[RPBE ΔSCF on r²SCAN+rVV10 geometries] Si-terminated bare CoSi2(111) surface (outermost trilayer Si-Co-Si), C atom (bonded to H, 2 C and Co; one of 5 alike) of intact adsorbed CoCp(CO)2, adsorbed at a surface density of 0.91 × 10¹⁴ per cm² (remark: its lab check passed, but had no case like this; partly dissociated, with a bond stretched by over 18%): Fermi-referenced C 1s XPS binding energy calibrated to a single measured peak = 284.62 eV
[transition-state theory on rev-vdW-DF2//r²SCAN+rVV10] amorphous HfO2 film surface with an areal OH density of 6.7/nm², reaction BuPO3H2 → O2P(OH)Bu* + H* (by O-H scission; BuPO3H2 = butylphosphonic acid), 1.19 nm² supercell, gas pressure 10 Pa (remark: this method missed its lab check on sticking probabilities; a lower path may exist; one patch of a glass that a learned potential made; the product can fall back, so it assumes a further step that takes 1 s; with estimated vibrations): common logarithm of the net per-site reaction rate in s⁻¹ at 150 °C, competition from other reactions ignored = -1.1, common logarithm of the net per-site reaction rate in s⁻¹ at 250 °C, competition from other reactions ignored = -1.1, common logarithm of the net per-site reaction rate in s⁻¹ at 350 °C, competition from other reactions ignored = -2.3, common logarithm of the net per-site reaction rate in s⁻¹ at 450 °C, competition from other reactions ignored = -4.5
[harmonic transition-state theory on RPBE//rev-vdW-DF2] surface reaction MoO(OH)Br2(ads) → MoO2Br2(ads) + H(ads) on the Mo/N-terminated (001) plane of β-Mo2N: log10(k1/s⁻¹), forward step, T = 200 °C = 4.0, log10(k1/s⁻¹), forward step, T = 300 °C = 5.5, log10(k1/s⁻¹), forward step, T = 400 °C = 6.6, log10 of the backward rate constant in site⁻¹ s⁻¹ at 300 °C and unit coverages = -2.3
[LAK ΔSCF on r²SCAN geometries] O-enriched TiN(001)/monoclinic HfO2(010)/TiN(001) heterostructure (O excess of 7.5 nm⁻²), O atom (bonded to 3 Hf at 1.99 to 2.23 Å; 2.2 Å from the defect's centre; 3.8 Å into the monoclinic HfO2(010) from the electrode's outer plane) at an O vacancy (1.6 Å into the monoclinic HfO2(010) from the electrode's outer plane) in a stack (remark: atoms' shifts narrowly missed their lab check; one small model of the interface; a lower structure may be missing): O 1s binding energy shift with respect to the same atom without the defect = 0.51 eV
[RPBE//rev-vdW-DF2] SiOH(ads) → OH(ads) + Si(ads) on Si-terminated Mo3Si(110) (remark: not checked against measurements): surface reaction energy ΔE, each adsorbate in its own cell = 0.10 eV
[LAK on r²SCAN geometries] amorphous In-Ga-Zn oxide (In:Ga:Zn = 2:2:1), O atom (bonded to 3 In and 1 Zn at 1.99 to 2.25 Å), defect-free, quenched sample 5 (remark: such values missed their lab check; a learned potential made the glass): C_Q(¹⁷O) = 2.49 MHz
[r²SCAN+rVV10] a-Si4O5N2, reaction Si-N + H2O → Si-OH + H-N of one molecule with one Si-N bond, at one 1.84 Å bond picked for a low transition state and for a low product, with the attacked Si bonded to 3 O and 1 N, and the leaving N to 3 Si at angles of 110° and 142° to the bond (remark: this method missed its lab check on reaction energies; a learned potential made the glass): overall reaction energy from the free gas molecule and guest-free glass to the product (negative if downhill) = -2.56 eV
[PBE0-D3(BJ)//ωB97X-D3(BJ)] gas-phase dissociative ionization e⁻ + TaF5(py) → TaF5⁺ + pyridine + 2 e⁻, py: pyridine (remark: not checked against measurements): 0 K thermochemical threshold energy = 14.65 eV
[HSE06 (partly with r²SCAN force constants) + T-matrix and Boltzmann transport] wurtzite AlN (space group P63mc), Cr on Al's site, charge +1, 2 unpaired electrons, no free-carrier scattering, 1e20 defects/cm³, averaged over directions (remark: the same calculation in r2SCAN missed its lab check on dopants that give free carriers; the defect's scattering is probably a little low; leaves out scattering by the defect's spin or reorientation): relative lowering of the 300 K lattice thermal conductivity = 37 %, thermal resistivity increment ΔW (300 K) = 1.8 m K/kW
[r²SCAN+rVV10] bare (100) face of TiN, reaction [C4H10N]* + Ru(tmm)(CO)3 → [C4H10N]Ru(tmm)(CO)2* + CO (Ru(tmm)(CO)3 = tricarbonyl(trimethylenemethane)ruthenium) at a full inhibitor layer of butylamine (bound by BuNH2 → C4H10N* + ½ H2; 5.6 per nm²), less one molecule per cell,, slab cell with a surface area of 1.78 nm² (remark: not checked against measurements; the separated products may be too high): reaction energy between isolated reactants and isolated products = 1.39 eV
[r²SCAN+rVV10] amorphous AlF3, reaction Al* + 3 F* + PMe3(g) → Al vacancy + AlF3(PMe3)(g) at a top Al atom (originally bonded to 5 F), A = 1.39 nm² per surface cell (remark: not checked against measurements; one site of one small amorphous model): overall reaction energy per atom removed = 2.71 eV
[r²SCAN on r²SCAN+rVV10 geometries] pristine Mo(110), Cl atom (bonded to Si, and to Mo of the surface) of intact adsorbed SiMe3Cl, adsorbed at a surface density of 0.89 × 10¹⁴ per cm² (remark: at best metastable, as a reacted form is lower): ground-state Bader charge of Cl = -0.79 e, Q_Bader of Cl (final state, incl. core-hole charge) = -0.15 e, core-hole-induced increase in the adsorbate's Bader electron count (overestimates CT) = 0.36
[transition-state theory with Eckart tunneling on r²SCAN-D4//ωB97X-D3(BJ)] the gas-phase silylation Rh(CH2CHCHCH2)Cp + SiH4 → Rh(CH2CHCHCH2)(SiH3) + CpH (remark: not checked against measurements; part of the path wasn't followed, so the barrier may be higher; a far lower saddle may exist; another path may be far faster): log10 of the bimolecular rate constant in cm³/(molecule·s) at 100 °C (high-pressure limit) = -32.7, log10 of the bimolecular rate constant in cm³/(molecule·s) at 200 °C (high-pressure limit) = -27.2, log10 of the bimolecular rate constant in cm³/(molecule·s) at 300 °C (high-pressure limit) = -23.6, log10 of the bimolecular rate constant in cm³/(molecule·s) at 400 °C (high-pressure limit) = -21.2
[ωB97M-V//ωB97X-D3(BJ)] the gas-phase dissociative ionization e⁻ + MoCl3(OMe) → MoCl3⁺ + OCH3 + 2 e⁻ (remark: not checked against measurements): 0 K thermochemical threshold energy = 12.29 eV
[transition-state theory on rev-vdW-DF2//r²SCAN+rVV10] methyl-functionalized amorphous SiO2 (model of SiOCH) with 2.8 Si-CH3/nm² and 1.4 OH/nm², HfCl4 adsorbed, 1.45 nm² supercell, gas pressure 10 Pa (remark: not checked against measurements; one patch of a glass that a learned potential made; the slab may have a lower form): log10(θ) at adsorption-desorption equilibrium for the intact molecule, 250 °C, reactions ignored = -5.9
[r²SCAN+rVV10] P-doped silica glass (PSG, atomic P/Si = 1/8, Si32P4O74 supercell), reaction Si-O + HCl → Si-Cl + H-O of one molecule with one Si-O bond, site selected as typical, Si–O distance 1.62 Å, first shell of 4 O for the attacked Si and 2 Si for the leaving O, Si–O–Si = 141° (remark: the glass is a bond-switching model): ZPE correction to the energy of the unreacted molecule next to the bond (relative to the free gas and bare glass) = 0.06 eV
[HSE06 on r²SCAN geometries] low-density a-InGaZnO4 model with ρ = 5.53 g·cm⁻³, In atom (neighbours O at 2.04, 2.04, 2.07, 2.25 and 2.33 Å; nearest metal In at 3.08 Å; 3.67 Å from the defect) at an O vacancy (charge +1; the missing O was bonded to 2 In and 1 Ga; nearest metals Ga at 1.3 Å, In at 1.9 Å, In at 2.7 Å, Ga at 3.3 Å and Zn at 3.6 Å) (remark: a learned potential made the glass; this form is never the stable one in HSE06): l = 0 component of the spin population in the atom's PAW augmentation sphere = 0.005 electrons, spin-up minus spin-down p occupancy of the atom's PAW sphere = 0.003 electrons, d-projected spin population within the atomic PAW sphere = 0.001 electrons
[HSE06-D3//r²SCAN+rVV10] Hf(NEtMe)4 adsorbed on Si(100)-(2×1), with one OH and one H on each dimer, and every OH on the same side of the row, coverage 0.42 per nm², reacted: HfC12H33N4 (with H from the surface, on O) (remark: not checked against measurements; other products may be lower): energy change on reactive adsorption of the gas-phase molecule (negative if exothermic) = -2.50 eV
[a collision-limit estimate on r²SCAN-D4//PBE0-D3(BJ)] gas-phase reaction Ni(CO)3(thf) → Ni(CO)3 + THF, thf: tetrahydrofuran (remark: not checked against measurements): log10 of an upper bound on the high-pressure rate constant in s⁻¹ at 200 °C = 11.9, log10 of an upper bound on the high-pressure rate constant in s⁻¹ at 300 °C = 13.0
[HSE06 on r²SCAN geometries] amorphous InGaZnO_x (In/Ga/Zn molar ratio 5/1/6), Zn atom (bonded to 5 O at 1.96 to 2.19 Å), quenched sample no. 2, free of defects (remark: such values missed their lab check; a learned potential made the glass): C_Q (e²qQ/h) of ⁶⁷Zn = -19.4 MHz
[ωB97X-D3(BJ)] gaseous Ta(SH)4⁺, singlet, cation of: tetrakis(sulfanyl)tantalum: zero-point energy = 0.998 eV
[rev-vdW-DF2//r²SCAN+rVV10] bare W(110) surface, (cyclopentadienyl)tris(dimethylamido)hafnium adsorbed on a full inhibitor layer of 1,2,4-triazole (bound by triazole → C2H3N3*; 2.7 per nm²), less one molecule per cell,, slab cell with a surface area of 1.48 nm² (remark: not checked against measurements): molecular E_ads, negative for exothermic adsorption = -2.13 eV
[optB88-vdW//r²SCAN+rVV10] amorphous Si3N4 with 4.3 NH2 and 4.3 NH per nm², (1,3-cyclohexadiene)(p-cymene)ruthenium adsorbed on a full inhibitor layer of acetylacetone (enol) (bound by Hacac + NH2* → C5H7O2* + NH3; 3.4 per nm²), less one molecule per cell,, 1.16 nm² cell (remark: not checked against measurements; crowded by its periodic images; one patch of a glass that a learned potential made; the slab has a lower form): molecular E_ads, negative for exothermic adsorption = -1.16 eV
[rev-vdW-DF2] dimerized Ge(100)-(2×1) slab with one Ge–OH and one Ge–H bond per dimer (all Ge–OH on the same side of the row), band of the bend of OH bonded to Ge (mixed with the rock of CH3 bonded to N; one mode per cell) at the reacting site after the step O-H* + Hf(NMe2)4 → O-Hf(NMe2)3* + HNMe2, A_cell = 1.3 nm² (remark: not checked against measurements; the product may have lower forms): surface-normal component of the infrared intensity per cell = 17 km/mol
[rev-vdW-DF2 on r²SCAN+rVV10 geometries] a-SiN:H with 20 at.% H (Si44N62H26 model), reaction Si-N + H2 → Si-H + H-N of one molecule with one Si-N bond, for one representative 1.71 Å Si–N bond, attacked Si coordinated by 4 N, leaving N by 3 Si, at 111° and 131° to the breaking bond (remark: barely checked against measurements; the glass is a bond-switching model; other bonds change too; probably about 0.2 eV too low, to judge by coupled cluster on molecules; the highest of 2 saddles; the attacked bond doesn't fully break): transition-state energy relative to the gas-phase molecule and pristine glass = 2.41 eV, activation energy Ea from the lowest-energy pre-reaction state at the bond = 1.97 eV
[scalar-relativistic CCSD(T)] pair of neutral Mg and Ni atoms in vacuum, lowest-energy state found, classical scattering from the repulsive branch, as a function of c.m. collision energy (remark: not checked against measurements; less sure, as one determinant describes the pair poorly): σMT(E = 100 eV) = 2.77 Å², σMT(E = 300 eV) = 1.64 Å², σMT(E = 1000 eV) = 0.781 Å², σMT(E = 3000 eV) = 0.358 Å²
[r²SCAN+rVV10] otherwise H-covered Si(001)-2×1, reaction SiH3CH3(g) → SiH3* + CH3* (dissociative adsorption) at neighbouring atoms of two dimers in one row (bare Ge and bare Ge), 2.36 nm² cell: r(Si-Ge), bond formed, in the product geometry = 2.38 angstrom, r(C-Ge), bond formed, in the product geometry = 1.97 angstrom
[scalar-relativistic r²SCAN] an isolated pair of neutral Zn and Kr atoms, lowest electronic state found, relative to the separate atoms (remark: not checked against measurements): interaction energy at a separation of 0.25 Å = 10950.1 eV, interaction energy at a separation of 0.3 Å = 7146.3 eV, interaction energy at a separation of 0.35 Å = 4739.5 eV, interaction energy at a separation of 0.4 Å = 3296.9 eV, interaction energy at a separation of 0.45 Å = 2369.2 eV, interaction energy at a separation of 0.5 Å = 1726.1 eV
[optB88-vdW//rev-vdW-DF2] Al(CH3)BrCl(ads) → Al(CH3)Br(ads) + Cl(ads) on Al3Sc(111) with mixed Al/Sc termination (remark: this method puts whole depositions too far uphill): surface reaction energy ΔE, each adsorbate in its own cell = -0.10 eV
[rev-vdW-DF2//r²SCAN+rVV10] clean GaN:Al (10-10) (one Al on the closest like outermost-layer site not bonded to the site of interest), reaction NH3(g) → NH2* + H* (dissociative adsorption; NH2 goes to the Ga atom and H to the N atom) at two bonded surface atoms (bare Ga and bare N), lateral cell area of 1.32 nm² (remark: not checked against measurements; the adsorbed state is at another site): reactant adsorption energy (negative if bound) = -1.88 eV
[HSE06 on r²SCAN geometries] amorphous InGaZnO_x (In/Ga/Zn molar ratio 3/2/1), In atom (bonded to 6 O at 2.12 to 2.56 Å), quenched sample no. 1, free of defects (remark: such values missed their lab check, which had only other elements; a learned potential made the glass; the sign means little, as η is near 1): ¹¹⁵In quadrupolar coupling constant C_Q = 152 MHz
[HSE06] polar orthorhombic (Pca21) HfO2 with V on 6.25% of the cation sites and N on 3.12% of the anion sites, fully relaxed, one Hf30V2O62N2 special quasirandom structure (SQS), single-domain, x_1 along the long axis and x_3 along P, with P referenced to fluorite (remark: not checked against measurements): C11 = 297 GPa, C22 = 397 GPa, C33 = 395 GPa, C23 = 126 GPa, C13 = 81 GPa, C12 = 114 GPa